Calculated properties

r²SCAN predicts that C on Si's site next to F on O's site in alpha-quartz SiO2 (P3221) (charge +1, C1 symmetry, local vibrational mode: the 4th highest of 4, mainly a stretch of Si-F, in a phonon gap) (remark: its lab check passed, but had no case like this; may lie within the host's longitudinal optical band) has an ω_harm of 908 cm^-1 and an ω_harm (²⁸Si → ³⁰Si at one Si 1.59 Å from defect F) of 894 cm^-1.

PBEsol at r²SCAN's lattice gives a nearest-neighbor H_{i}–Au_{Si} pair in Si-I (charge +1, C1 symmetry, local vibrational mode: the highest of 2, mainly a stretch of Au-H) a harmonic frequency calculated in the 64-atom host supercell with one k-point of 1498 cm^-1.

PBEsol at r²SCAN's lattice predicts that a nearest-neighbor H_{i}–C_{O} pair in monoclinic HfO2 (P21/c, No. 14) (charge +1, at a 3-fold site of O, C1 symmetry, local vibrational mode: the 2nd highest of 3, a bend or wag of H across its bond to C) has an ω_harm of 1310 cm^-1.

r²SCAN+rVV10 gives the band of the N-H stretch of hydrogen-bonded NH2 bonded to two Si (the higher in wavenumber of 2 such; one mode per cell) at the reacting site before the step N-MoF5* + N2H4 → N-MoF4(NHNH2)* + HF (earlier: MoF6 binds at N-H and loses F as HF; one surface proton had also moved) on (0001)-oriented β-Si3N4 with 6.0 NH2 and 6.0 NH surface species per nm² (1.5 nm² supercell) (remark: such values missed their lab check in r2SCAN+rVV10) a harmonic vibrational wavenumber ν̃ of 3002 cm^-1 and a harmonic frequency with H replaced by D of 2193 cm^-1.

r²SCAN+rVV10 predicts that the band of the Si-H stretch of SiH bonded to Ge and two Si (one mode per cell) at the reacting site after the step SiH2Cl2(g) → SiHCl2* + H* (at the two atoms of one dimer (bare Si and bare Si)) on clean Si0.75Ge0.25(001)-2×1 (2.4 nm² supercell) (remark: the product may have lower forms) has a harmonic vibrational wavenumber ν̃ of 2162 cm^-1, a 0→1 transition wavenumber (Morse oscillator estimate) of 2082 cm^-1 and a harmonic frequency with H replaced by D of 1555 cm^-1.

GGA-PBEsol predicts that the band of the bend of OH bonded to two Al (the lower in wavenumber of 2 such; one mode per cell) at the reacting site before the step O-H* + SiH3(NSi2H6) → O-SiH3* + disilazane on hydroxylated α-Al2O3(0001) surface with 15.3 bridging OH groups per nm² (1.4 nm² supercell) (remark: such values missed their lab check in r2SCAN+rVV10; less sure, as it couples to atoms that were held) has a harmonic vibrational wavenumber ν̃ of 751 cm^-1.